Calculated properties

Task: estimate the GGA-PBEsol result for Ca on the Nb site in lithium niobite (LiNbO₂) (1-in-8 replacement) (remark: doubtful: the moment doesn't fit the electron count, so bands are partly filled on this k-mesh).
Answer: net magnetic moment of the simulation cell (spin only) 0.875 μB and largest atomic spin magnetic moment 0.127 μB